Computed values

rev-vdW-DF2 gives GaBrCl₂ [C2/m, monoclinic] a formation energy from the elements of -1.06 eV atom⁻¹.
a calculation of effective masses (r2SCAN on HSE06+D3's structure, without spin-orbit coupling) predicts that KSbI₄ [C2/m, monoclinic] has an absolute VBM offset between spin channels of 0.00 eV.